Simulation summary

Crystal & System & Theory & Remark & Result \\
\hline
wurtzite GaN with Li on 12.5% of the cation sites and Ta on 12.5% of the cation sites & stress-free, one quasi-random Ga36Li6Ta6N48 cell, single domain & DFT-LDA & the same calculation in r2SCAN+rVV10 missed its lab check; the gap is narrow, which makes responses unsure & piezoelectric modulus d31 -1.8 pm/V; piezoelectric modulus d15 -3.0 pm/V \\
polar orthorhombic (Pca21) ZrO2 with Sb on 12.5% of the cation sites and compensating vacancies on 3.12% of the O sites & stress-free, one quasi-random Zr28Sb4O62 cell, single domain, axis 1 the long one and 3 along the polarization as counted from fluorite & r2SCAN meta-GGA & not checked against measurements; uncertain, as one strain is very soft & piezoelectric modulus d31 136.7 pm/V; piezoelectric modulus d32 -180.0 pm/V; piezoelectric modulus d15 -137.9 pm/V; piezoelectric modulus d24 19.9 pm/V \\
wurtzite ZnO with Sc on 4.17% of the cation sites and compensating vacancies on 2.08% of the cation sites & stress-free, one quasi-random Zn45Sc2O48 cell, single domain & GGA-PBEsol & the same calculation in r2SCAN+rVV10 missed its lab check & piezoelectric modulus d31 -8.7 pm/V; piezoelectric modulus d15 -13.3 pm/V \\
polar orthorhombic (Pca21) Hf₀.₅Zr₀.₅O₂ with Ti on 12.5% of the cation sites & mechanically free, single Hf₁₄Zr₁₄Ti₄O₆₄ SQS, monodomain, long axis as 1, polarization as 3, sign of P taken from the fluorite reference & HSE06 hybrid DFT & not checked against measurements; uncertain, as one strain is very soft & piezoelectric modulus d31 -37.3 pm/V; piezoelectric modulus d32 -3.9 pm/V; piezoelectric modulus d15 -17.9 pm/V; piezoelectric modulus d24 3.3 pm/V \\
Y-doped polar orthorhombic Hf₀.₅Zr₀.₅O₂ (Pca2₁) with Y on 12.5% of cation sites and charge-compensating vacancies on 3.12% of O sites & mechanically free, single Hf₁₄Zr₁₄Y₄O₆₂ SQS, monodomain, long axis as 1, polarization as 3, sign of P taken from the fluorite reference & GGA-PBEsol & not checked against measurements & piezoelectric modulus d31 3.3 pm/V; piezoelectric modulus d32 -3.6 pm/V; piezoelectric modulus d15 4.7 pm/V; piezoelectric modulus d24 11.6 pm/V \\
wurtzite Al0.67Sc0.33N with Zn on 8.33% of the cation sites and Hf on 8.33% of the cation sites & stress-free, one quasi-random Al24Sc16Hf4Zn4N48 cell, single domain & r2SCAN meta-GGA & the same calculation in r2SCAN+rVV10 missed its lab check; uncertain, as one strain is very soft & piezoelectric modulus d31 -13.8 pm/V; piezoelectric modulus d15 -2.1 pm/V \\
wz-ZnS with a cation-site Ca concentration of 16.7% & zero pressure, one Zn₄₀Ca₈S₄₈ SQS, single-domain state & DFT-LDA & not checked against measurements; uncertain, as one strain is very soft & piezoelectric modulus d31 -9.0 pm/V; piezoelectric modulus d15 -8.2 pm/V \\
Hf₀.₅Zr₀.₅O₂ in the polar orthorhombic Pca2_1 structure doped with Si at 6.25% of cation sites and containing uncompensated O vacancies at 3.12% of O sites & mechanically free, single Hf₁₅Zr₁₅Si₂O₆₂ SQS, monodomain, long axis as 1, polarization as 3, sign of P taken from the fluorite reference & r²SCAN+rVV10 & not checked against measurements; the polar phase is strongly distorted; uncertain, as one strain is very soft & piezoelectric modulus d31 -3.6 pm/V; piezoelectric modulus d32 -1.0 pm/V; piezoelectric modulus d15 -4.5 pm/V; piezoelectric modulus d24 9.3 pm/V \\
cation-codoped polar orthorhombic ZrO₂ containing Sr (6.25% of cation sites) and Mo (6.25% of cation sites) & mechanically free, single Zr₂₈Sr₂Mo₂O₆₄ SQS, monodomain, long axis as 1, polarization as 3, sign of P taken from the fluorite reference & DFT-LDA & not checked against measurements; uncertain, as one strain is very soft & piezoelectric modulus d31 -2.0 pm/V; piezoelectric modulus d32 -2.6 pm/V; piezoelectric modulus d15 -2.3 pm/V; piezoelectric modulus d24 12.7 pm/V \\
ZrO₂ in the polar orthorhombic Pca2_1 structure doped with Ge at 6.25% of cation sites and containing uncompensated O vacancies at 3.12% of O sites & mechanically free, single Zr₃₀Ge₂O₆₂ SQS, monodomain, long axis as 1, polarization as 3, sign of P taken from the fluorite reference & HSE06 hybrid DFT & not checked against measurements & piezoelectric modulus d31 -5.0 pm/V; piezoelectric modulus d32 -3.0 pm/V; piezoelectric modulus d15 -5.6 pm/V; piezoelectric modulus d24 7.0 pm/V \\
Tm-doped polar orthorhombic ZrO₂ (Pca2₁) with Tm on 12.5% of cation sites and charge-compensating vacancies on 3.12% of O sites & mechanically free, single Zr₂₈Tm₄O₆₂ SQS, monodomain, long axis as 1, polarization as 3, sign of P taken from the fluorite reference & GGA-PBEsol & not checked against measurements & piezoelectric modulus d31 2.5 pm/V; piezoelectric modulus d32 -4.0 pm/V; piezoelectric modulus d15 -1.4 pm/V; piezoelectric modulus d24 24.5 pm/V \\
wz-GaN:Sr,Ge with 16.7% Sr and 16.7% Ge as percentages of all cation sites & zero pressure, one Ga₃₂Sr₈Ge₈N₄₈ SQS, single-domain state & r²SCAN+rVV10 & this method missed its lab check; linear only in small strains & piezoelectric modulus d31 -1.0 pm/V; piezoelectric modulus d15 -4.8 pm/V \\